DFT results

| formula | space group | theory | result |
|---|---|---|---|
| Be2Hg8SSe6Te3 | C2 | r2SCAN meta-GGA | average distance from Te to its 4 nearest neighbors 2.702 Å; average distance from S to its 4 nearest neighbors 2.583 Å |
| ordered Nb2Te0.5S2.5 | Cm | DFT (PBEsol) | average distance from Te to its 4 nearest neighbors 2.748 Å; average distance from S to its 4 nearest neighbors 2.515 Å |
| HgSTeZn | Cm | HSE06 hybrid DFT | average distance from Te to its 4 nearest neighbors 2.724 Å |
| Bi4P4STe3 | Pm | DFT (PBEsol) | average distance from Te to its 4 nearest neighbors 3.105 Å; average distance from S to its 4 nearest neighbors 2.845 Å |
| Au3In3S3Se2Te | Cm | DFT (PBEsol) | average distance from Te to its 4 nearest neighbors 2.645 Å; average distance from Se to its 4 nearest neighbors 2.505 Å |
| MgSTe5Zn5 | Pm | HSE06 hybrid DFT | average distance from Te to its 4 nearest neighbors 2.669 Å |
| CdMgSTe | Cm | r2SCAN meta-GGA | average distance from Te to its 4 nearest neighbors 2.787 Å; average distance from S to its 4 nearest neighbors 2.542 Å |
| Li2AlGaTe4 | Pc | DFT (PBEsol) | average distance from Te to its 4 nearest neighbors 2.681 Å |
| Se3Sn4Te5Zn4 | Cmm2 | rev-vdW-DF2 | average distance from Te to its 4 nearest neighbors 2.863 Å |
| MnNi3Se2Te2 | Cmm2 | DFT (PBEsol) | average distance from Te to its 4 nearest neighbors 2.453 Å |